{"compound": "orthorhombic Cu2O3", "space_group": "Fdd2, No. 43", "system": "(010) surface plane, 5.9 Å film", "method": "LDA+U", "remark": "doubtful: it includes the strain energy of another functional's geometry", "surface energy [J/m²]": 1.64}
{"compound": "tetragonal TiIr2Ga", "space_group": "I4/mmm, No. 139", "system": "neutral Ir-on-Ga antisite defect (Ir_Ga), 32-atom cell, from the pure elements", "method": "r²SCAN+SOC", "remark": "doubtful: it includes the strain energy of another functional's geometry", "formation energy [eV]": 1.31}
{"compound": "tetragonal YBiSe", "space_group": "P4/nmm, No. 129", "system": "(100) surface plane, 4.2 Å film", "method": "AM05", "remark": "doubtful: it includes the strain energy of another functional's geometry", "surface energy [J/m²]": 0.29}
{"compound": "monoclinic Hf2Zr2S7Te", "space_group": "Pm, No. 6", "method": "r²SCAN+D3(BJ)", "lattice constant a [Å]": 6.386, "lattice constant b [Å]": 3.679, "lattice constant c [Å]": 12.16}
{"compound": "monoclinic Ca2Ni2Ga3", "space_group": "C2/m, No. 12", "system": "(100) surface plane, 13.4 Å film", "method": "r²SCAN", "density of states within about 0.2 eV of the Fermi level [states/eV per atom]": 0.549}
{"compound": "tetragonal Ba2ZnGa4Ge3", "space_group": "P-4m2, No. 115", "method": "r²SCAN", "density of states within about 0.4 eV of the Fermi level [states/eV per atom]": 0.266}
{"compound": "alpha-Li2IrO3", "space_group": "C2/m", "system": "(010) surface, 8.4 Å film", "method": "GGA-PBEsol", "electron affinity [eV]": 5.13}
{"compound": "orthorhombic Mn2ZrWO8", "space_group": "Cmmm, No. 65", "system": "(010) surface plane, 7.0 Å film", "method": "r²SCAN+rVV10", "remark": "not the ground state", "surface energy [J/m²]": 0.49}